Calculated properties

[DFT-r2SCAN] MgCo6AsP3 (Amm2): Co 3d PDOS per atom integrated over occupied states = 8.0, cobalt 3d band centre (filled states only, Fermi level at zero) = -2.24 eV, As 4s PDOS per atom integrated over occupied states = 1.6, arsenic 4s band centre (filled states only, Fermi level at zero) = -12.50 eV, As 4p PDOS per atom integrated over occupied states = 3.8, arsenic 4p band centre (filled states only, Fermi level at zero) = -5.03 eV
[DFT-r2SCAN] Mg4Au2In (R-3m): Au 5d PDOS per atom integrated over occupied states = 9.8, gold 5d band centre (filled states only, Fermi level at zero) = -5.28 eV, In 5s PDOS per atom integrated over occupied states = 1.6, indium 5s band centre (filled states only, Fermi level at zero) = -6.06 eV, In 5p PDOS per atom integrated over occupied states = 3.5, indium 5p band centre (filled states only, Fermi level at zero) = -3.08 eV
[DFT-r2SCAN] CdReO4I (C2/m): Cd 4d PDOS per atom integrated over occupied states = 10, cadmium 4d band centre (filled states only, valence band top at zero) = -7.78 eV, Re 5d PDOS per atom integrated over occupied states = 3.9, rhenium 5d band centre (filled states only, valence band top at zero) = -6.29 eV, O 2p PDOS per atom integrated over occupied states = 4.8, oxygen 2p band centre (filled states only, valence band top at zero) = -4.22 eV
[r2SCAN+rVV10] K3Sc2PaTe6 (C2/m): K 3p PDOS per atom integrated over occupied states = 6.0, potassium 3p band centre (filled states only, Fermi level at zero) = -15.46 eV, Sc 3d PDOS per atom integrated over occupied states = 1.7, scandium 3d band centre (filled states only, Fermi level at zero) = -3.10 eV, Pa 6d PDOS per atom integrated over occupied states = 2.5, Pa 5f PDOS per atom integrated over occupied states = 1.9
[DFT-r2SCAN] Cr3Rh3S8 (P-1): Cr 3d PDOS per atom integrated over occupied states = 4.8, chromium 3d band centre (filled states only, Fermi level at zero) = -2.88 eV, Rh 4d PDOS per atom integrated over occupied states = 7.9, rhodium 4d band centre (filled states only, Fermi level at zero) = -3.20 eV, S 3p PDOS per atom integrated over occupied states = 4.5, sulfur 3p band centre (filled states only, Fermi level at zero) = -4.51 eV
[r2SCAN+rVV10] C11H9ClO4 (P21): C 2p PDOS per atom integrated over occupied states = 2.6, carbon 2p band centre (filled states only, valence band top at zero) = -5.83 eV, H 1s PDOS per atom integrated over occupied states = 0.7, hydrogen 1s band centre (filled states only, valence band top at zero) = -6.19 eV, O 2p PDOS per atom integrated over occupied states = 4.3, oxygen 2p band centre (filled states only, valence band top at zero) = -5.08 eV
[DFT-r2SCAN] MnNi2 (C2/m): Mn 3d PDOS per atom integrated over occupied states = 5.7, manganese 3d band centre (filled states only, Fermi level at zero) = -2.59 eV, Ni 3d PDOS per atom integrated over occupied states = 8.8, nickel 3d band centre (filled states only, Fermi level at zero) = -2.16 eV
[DFT-r2SCAN] MgRhPdSn (F-43m): Sn 5p PDOS per atom integrated over occupied states = 3.0, tin 5p band centre (filled states only, Fermi level at zero) = -4.09 eV
[DFT-r2SCAN] Sr5(AsO4)3Cl (P63/m): As 4s PDOS per atom integrated over occupied states = 0.5, arsenic 4s band centre (filled states only, valence band top at zero) = -7.40 eV, As 4p PDOS per atom integrated over occupied states = 1.2, arsenic 4p band centre (filled states only, valence band top at zero) = -3.98 eV, O 2p PDOS per atom integrated over occupied states = 5.1, oxygen 2p band centre (filled states only, valence band top at zero) = -1.68 eV
[DFT-r2SCAN] BaMgMnS3 (Cmcm): Ba 5p PDOS per atom integrated over occupied states = 6.0, barium 5p band centre (filled states only, valence band top at zero) = -12.61 eV, Mn 3d PDOS per atom integrated over occupied states = 5.4, manganese 3d band centre (filled states only, valence band top at zero) = -2.36 eV, S 3p PDOS per atom integrated over occupied states = 5.3, sulfur 3p band centre (filled states only, valence band top at zero) = -2.42 eV
[r2SCAN+U] CoMn5(PO4)6 (P1): Co 3d PDOS per atom integrated over occupied states = 6.7, cobalt 3d band centre (filled states only, valence band top at zero) = -5.46 eV, Mn 3d PDOS per atom integrated over occupied states = 4.9, manganese 3d band centre (filled states only, valence band top at zero) = -3.64 eV, P 3p PDOS per atom integrated over occupied states = 1.0, phosphorus 3p band centre (filled states only, valence band top at zero) = -5.98 eV
[DFT-r2SCAN] VRh2Zn (P4/mmm): V 3d PDOS per atom integrated over occupied states = 3.7, vanadium 3d band centre (filled states only, Fermi level at zero) = -2.68 eV, Rh 4d PDOS per atom integrated over occupied states = 8.5, rhodium 4d band centre (filled states only, Fermi level at zero) = -3.14 eV, Zn 3d PDOS per atom integrated over occupied states = 10, zinc 3d band centre (filled states only, Fermi level at zero) = -7.38 eV
[r2SCAN+U+rVV10] Cs3Fe2Br9 (P63/mmc): Cs 5p PDOS per atom integrated over occupied states = 6.0, cesium 5p band centre (filled states only, valence band top at zero) = -6.58 eV, Fe 3d PDOS per atom integrated over occupied states = 5.9, iron 3d band centre (filled states only, valence band top at zero) = -5.74 eV, Br 4p PDOS per atom integrated over occupied states = 5.6, bromine 4p band centre (filled states only, valence band top at zero) = -1.43 eV
[DFT-r2SCAN] Ti3AlO (Cmcm): Ti 3d PDOS per atom integrated over occupied states = 2.9, titanium 3d band centre (filled states only, Fermi level at zero) = -1.70 eV, Al 3p PDOS per atom integrated over occupied states = 2.5, aluminum 3p band centre (filled states only, Fermi level at zero) = -2.57 eV, O 2p PDOS per atom integrated over occupied states = 4.9, oxygen 2p band centre (filled states only, Fermi level at zero) = -7.62 eV
[DFT-r2SCAN] LiCa3P2H (Pnma): P 3p PDOS per atom integrated over occupied states = 5.0, phosphorus 3p band centre (filled states only, valence band top at zero) = -1.21 eV, H 1s PDOS per atom integrated over occupied states = 1.6, hydrogen 1s band centre (filled states only, valence band top at zero) = -3.51 eV
[r2SCAN+U] MgFeAlO4 (P4122): Fe 3d PDOS per atom integrated over occupied states = 5.6, iron 3d band centre (filled states only, valence band top at zero) = -5.68 eV, Al 3p PDOS per atom integrated over occupied states = 0.6, aluminum 3p band centre (filled states only, valence band top at zero) = -4.04 eV, O 2p PDOS per atom integrated over occupied states = 5.3, oxygen 2p band centre (filled states only, valence band top at zero) = -2.83 eV
[r2SCAN+rVV10] C16H18OS (P-1): S 3p PDOS per atom integrated over occupied states = 2.8, sulfur 3p band centre (filled states only, valence band top at zero) = -4.52 eV
[r2SCAN+rVV10] C10H10N4 (P21212): C 2p PDOS per atom integrated over occupied states = 2.7, carbon 2p band centre (filled states only, valence band top at zero) = -4.97 eV, H 1s PDOS per atom integrated over occupied states = 0.7, hydrogen 1s band centre (filled states only, valence band top at zero) = -5.20 eV, N 2p PDOS per atom integrated over occupied states = 3.5, nitrogen 2p band centre (filled states only, valence band top at zero) = -3.52 eV
[DFT-r2SCAN] VMnRuGa (P4mm): V 3d PDOS per atom integrated over occupied states = 3.8, vanadium 3d band centre (filled states only, Fermi level at zero) = -2.50 eV, Mn 3d PDOS per atom integrated over occupied states = 5.7, manganese 3d band centre (filled states only, Fermi level at zero) = -3.15 eV, Ru 4d PDOS per atom integrated over occupied states = 7.4, ruthenium 4d band centre (filled states only, Fermi level at zero) = -3.11 eV
[r2SCAN+U] TlCuPO4 (C2/c): Tl 6s PDOS per atom integrated over occupied states = 1.8, thallium 6s band centre (filled states only, valence band top at zero) = -2.50 eV, Tl 6p PDOS per atom integrated over occupied states = 0.6, thallium 6p band centre (filled states only, valence band top at zero) = -2.89 eV, Cu 3d PDOS per atom integrated over occupied states = 9.2, copper 3d band centre (filled states only, valence band top at zero) = -3.71 eV
[r2SCAN+rVV10] Nb3Te5 (P1): Nb 4d PDOS per atom integrated over occupied states = 4.4, niobium 4d band centre (filled states only, Fermi level at zero) = -2.45 eV, Te 5s PDOS per atom integrated over occupied states = 1.7, tellurium 5s band centre (filled states only, Fermi level at zero) = -11.66 eV, Te 5p PDOS per atom integrated over occupied states = 4.2, tellurium 5p band centre (filled states only, Fermi level at zero) = -3.37 eV
[DFT-r2SCAN] CeAuSn (P63/mmc): Sn 5s PDOS per atom integrated over occupied states = 1.4, tin 5s band centre (filled states only, Fermi level at zero) = -7.77 eV, Sn 5p PDOS per atom integrated over occupied states = 3.2, tin 5p band centre (filled states only, Fermi level at zero) = -2.43 eV
[DFT-r2SCAN] Ca2Ag12Ga5 (R-3m): Ag 4d PDOS per atom integrated over occupied states = 9.8, silver 4d band centre (filled states only, Fermi level at zero) = -5.11 eV, Ga 4s PDOS per atom integrated over occupied states = 1.3, gallium 4s band centre (filled states only, Fermi level at zero) = -6.53 eV, Ga 4p PDOS per atom integrated over occupied states = 2.6, gallium 4p band centre (filled states only, Fermi level at zero) = -3.40 eV
[DFT-r2SCAN] NbMnRuGe (F-43m): Ge 4s PDOS per atom integrated over occupied states = 1.3, germanium 4s band centre (filled states only, Fermi level at zero) = -10.33 eV, Ge 4p PDOS per atom integrated over occupied states = 2.9, germanium 4p band centre (filled states only, Fermi level at zero) = -4.71 eV